DFT results

HSE06 on r²SCAN geometries run on amorphous InGaZnO4, In atom (bonded to 5 O; to 6 O without the defect; 2.87 Å from the defect) at an O vacancy (charge +2; the missing O was bonded to 3 In and 1 Ga; nearest metals In at 2.2 Å, Ga at 2.2 Å, In at 2.4 Å, In at 2.9 Å and Zn at 3.5 Å) (remark: such values missed their lab check, which had only other elements; a learned potential made the glass) finished: ¹¹⁵In quadrupolar coupling constant C_Q = 223 MHz